Compound & Space group & System & Theory & Remark & Result \\
\hline
Fe4Co3Pt & Cmmm & +2% strain along [010], no Poisson relaxation & DFT-PBE & doubtful & E(ε) − E(0) 3.185 meV atom⁻¹ \\
Al2NP & P3m1 & +2.4% strain along [1-100], no Poisson relaxation & PW91 & - & E(ε) − E(0) 4.851 meV atom⁻¹; longitudinal stress in uniaxial tension (+) or compression (−) 4.106 GPa \\
Ba2Zr2N3F3 & P4mm & under biaxial strain of -1.5% in the (001) plane & DFT-PBE & - & E(ε) − E(0) 5.029 meV atom⁻¹; average in-plane stress (tensile positive) -3.014 GPa \\
PbFCl-type BaFI & - & under uniaxial strain of -0.75% in the [110] direction & DFT-r2SCAN & - & E(ε) − E(0) 0.228 meV atom⁻¹; longitudinal stress in uniaxial tension (+) or compression (−) -0.332 GPa \\